We ran BEEF-vdW on CaIr2SiP [I4mm] and found that its density of states within about 0.2 eV of the Fermi level is 0.336 states/eV per atom.
We ran vdW-DF2 on PtTa [Pmma, orthorhombic] and found that its density of states within about 0.2 eV of the Fermi level is 0.989 states/eV per atom and its mean Fermi velocity is 3.473 10⁵ m/s.
When Rh3Sc3Ge2Si [P-62m, hexagonal] is calculated with DFT-LDA, the density of states within about 0.2 eV of the Fermi level is 0.394 states/eV per atom.
We ran GGA-PBEsol on PtTiSi [P63mc, hexagonal] and found that its density of states within about 0.2 eV of the Fermi level is 0.336 states/eV per atom, its shear modulus (Hill average) is 75.62 GPa, its Young's modulus (Hill average) is 198.6 GPa, its energy relative to the F-43m structure is -1.06 meV/atom, its Poisson's ratio (Hill average) is 0.313 and its longitudinal speed of sound in a polycrystal is 5.273 km/s.
We ran DFT-LDA on ZnPdLa2As2O2 [P-4m2, tetragonal] (under uniaxial strain of +1.6% in the [100] direction, other dimensions fixed) and found that its density of states within about 0.2 eV of the Fermi level is 0.459 states/eV per atom.
We ran mBEEF on Zn2RuGa3 [R-3m] and found that its density of states within about 0.2 eV of the Fermi level is 0.232 states/eV per atom.
We ran GGA-PBEsol on TaLaSbO [P4/nmm, tetragonal] and found that its density of states within about 0.2 eV of the Fermi level is 0.586 states/eV per atom.
When Al3Cu3NbTa [P4mm, tetragonal] ((001) plane strained biaxially by +1.5%) is calculated with rev-vdW-DF2, the density of states within about 0.2 eV of the Fermi level is 0.535 states/eV per atom.
When Mo2V3 [R-3m, rhombohedral] is calculated with AM05, the density of states within about 0.2 eV of the Fermi level is 0.869 states/eV per atom.
We ran HISS on ZrTi2C3 [Immm, orthorhombic] (in the unit cell of Ti2VC3) and found that its density of states within about 0.2 eV of the Fermi level is 0.086 states/eV per atom.
When MoWTaNb [Pmmm, orthorhombic] is calculated with HSE, the density of states within about 0.2 eV of the Fermi level is 0.631 states/eV per atom and the mean Fermi velocity is 7.042 10⁵ m/s.
When PtRhRuNb [Pmmm, orthorhombic] is calculated with r2SCAN+SOC, the density of states within about 0.2 eV of the Fermi level is 0.488 states/eV per atom and the mean Fermi velocity is 5.382 10⁵ m/s.
We ran r2SCAN-L on rock salt aluminum phosphide and found that its density of states within about 0.2 eV of the Fermi level is 0.314 states/eV per atom, its mean Fermi velocity is 6.070 10⁵ m/s and its energy relative to the zinc blende structure is 377.0 meV/atom.
We ran DFT-LDA on A15 tungsten ((110) plane strained biaxially by -1.2%) and found that its density of states within about 0.2 eV of the Fermi level is 0.315 states/eV per atom, its energy relative to the unstrained cell is 7.699 meV/atom and its mean in-plane stress, positive in tension is -6.635 GPa.
When SnGe3 [P3m1, trigonal] is calculated with r²SCAN, the density of states within about 0.2 eV of the Fermi level is 0.047 states/eV per atom.
When InGa3AsBi3 [R3m, rhombohedral] is calculated with OFR2, the density of states within about 0.2 eV of the Fermi level is 0.124 states/eV per atom.
We ran GGA-PBEsol on AlSrF6 [Fm-3m, cubic] and found that its density of states within about 0.2 eV of the Fermi level is 1.635 states/eV per atom, its shear modulus (Hill average) is 16.18 GPa, its Young's modulus (Hill average) is 43.89 GPa, its elastic constant C11 is 123.2 GPa, its elastic constant C12 is 15.04 GPa and its elastic constant C44 is 4.93 GPa.
When MgAs2 [P21/m] is calculated with DFT-LDA, the density of states within about 0.2 eV of the Fermi level is 0.314 states/eV per atom.
We ran r2SCAN+SOC on Sr2BaAl [P4mm] and found that its density of states within about 0.2 eV of the Fermi level is 0.763 states/eV per atom.
When AlGa2PSb2 [P3m1, trigonal] ((10-10) plane strained biaxially by -2%) is calculated with SCAN, the density of states within about 0.2 eV of the Fermi level is 0.033 states/eV per atom.
We ran r²SCAN on MoTi3C4 [R-3m, rhombohedral] and found that its density of states within about 0.2 eV of the Fermi level is 0.262 states/eV per atom.
We ran DFT-LDA on Ba3MgO [Pm-3m] (+2% biaxial strain in the (001) plane) and found that its density of states within about 0.2 eV of the Fermi level is 0.989 states/eV per atom, its energy relative to the unstrained cell is 2.153 meV/atom and its mean in-plane stress, positive in tension is 0.590 GPa.
When Co5Ga [Cmmm] is calculated with DFT-LDA, the density of states within about 0.2 eV of the Fermi level is 1.418 states/eV per atom, the spin polarisation near the Fermi level is -55.37 % and the largest spin moment on one atom is 1.303 μB.
When A15 IrV3 (shear strain of +2.25% between the [001] and [110] directions) is calculated with HISS, the density of states within about 0.2 eV of the Fermi level is 0.273 states/eV per atom, the energy relative to the unstrained cell is 2.583 meV/atom and the shear stress is 2.776 GPa.
We ran vdW-DF-C09 on AlNiMnW [F-43m, cubic] (shear strain of +3% between the [001] and [110] directions) and found that its density of states within about 0.2 eV of the Fermi level is 1.166 states/eV per atom, its mean Fermi velocity is 2.484 10⁵ m/s, its energy relative to the unstrained cell is 4.471 meV/atom and its shear stress is 3.805 GPa.
We ran PBEsol+SOC on Fe3Pt [R-3m, rhombohedral] and found that its density of states within about 0.2 eV of the Fermi level is 0.950 states/eV per atom, its largest spin moment on one atom is 2.756 μB and its largest orbital moment on one atom, in size is 0.082 μB. Experimentally, Fe3Pt (Cu3Au type, Pm-3m) has an ordered moment of 2.7 μB (for Fe, 4.2 K, atomically ordered).
We ran GGA-PBEsol on Zr2N [P42/mnm] and found that its density of states within about 0.2 eV of the Fermi level is 0.523 states/eV per atom, its Drude plasma energy (mean over directions) is 4.027 eV, its Drude plasma energy (in the basal plane) is 3.323 eV, its Drude plasma energy (along c) is 5.154 eV, its resistivity times mean free path, ρλ (mean over directions) is 14.06 10⁻¹⁶ Ω m² and its resistivity times mean free path, ρλ (in the basal plane) is 20.61 10⁻¹⁶ Ω m².
When GaInNSb [P21/m, monoclinic] is calculated with optB86b-vdW, the density of states within about 0.2 eV of the Fermi level is 0.258 states/eV per atom.
When Al2Co3Hf [P4/mmm, tetragonal] is calculated with r²SCAN, the density of states within about 0.2 eV of the Fermi level is 0.484 states/eV per atom.
When CuZnV2 [P4mm, tetragonal] is calculated with MS2, the density of states within about 0.2 eV of the Fermi level is 0.933 states/eV per atom and the mean Fermi velocity is 3.368 10⁵ m/s.
We ran SCAN+rVV10 on ZrPt2S2Se4 [P3m1] and found that its density of states within about 0.2 eV of the Fermi level is 0.105 states/eV per atom.
We ran HSEsol on Sr2CuIrIn4 [Amm2] and found that its density of states within about 0.2 eV of the Fermi level is 0.390 states/eV per atom.